Computed values

Ag3AuSeTe [R3], biaxially strained by -0.8% in the (0001) plane | hybrid DFT (HSE06) | lowest zone-center optical phonon frequency (negative if imaginary) 44.99 1/cm
SrAuSb [P-6m2], -1.6% uniaxial strain along [11-20] | MACE-MPA-0 (machine-learned potential) | lowest zone-center optical phonon frequency (negative if imaginary) 26.93 1/cm
CuSn4 [Ccce], +1% uniaxial deformation along [010] | DFT (r2SCAN) | lowest zone-center optical phonon frequency (negative if imaginary) 35.79 1/cm
MgCd3S2Se2 [R3m], at 6 GPa | DFT (PBEsol) | lowest zone-center optical phonon frequency (negative if imaginary) 16.53 1/cm